hexagonal CaAlBiO [P6₃mc] | PBEsol | bulk modulus 51 GPa
tetragonal Au₂AgSn [P4/mmm] | PBEsol | bulk modulus 116 GPa
rhombohedral CaAgSeBr [R3̄m] | SevenNet-0+D3(BJ) (machine-learned potential) | bulk modulus 30 GPa
orthorhombic InGa₃PBi₃ [Amm2] | PBEsol | bulk modulus 44 GPa
rhombohedral MgLu₂HfO₆ [R3] | r2SCAN | bulk modulus 152 GPa
Zr2TiS3H3Cl3 [Cm] | rVV10 | bulk modulus 47 GPa
Cr3Si-type Ta₃Pt | EAM (force field) | bulk modulus 177 GPa
cubic LiCa₄Ga₃N₆ [Im3̄m] | SevenNet-0 (machine-learned potential) | bulk modulus 45 GPa